Simulation summary

1. a bilayer of α-In2Se3-type Ga2Te3 (fourfold side up) on α-In2Se3-type Ga2Te3 (fourfold side down) in AbBcA CaBbC stacking, sites lettered from the bottom, anions in capitals: rev-vdW-DF2 (remark: not checked against measurements; rough, as the gap is nearly or fully closed; a layer's own planes slip at some shifts, so it may keep its form only by symmetry; a layer's own planes begin to slip between the stable stackings; sensitive to the choice of valence shells) energy relative to AbBcA BcAaB stacking 24.32 meV per unit cell